We ran DFT (PBE) on W2TaZrSi8 in C222 (remark: doubtful: it includes the strain energy of another functional's geometry) and found that its alloy formation enthalpy from the F222 parent compounds ZrWSi4 and TaWSi4 is 0.051 meV atom⁻¹.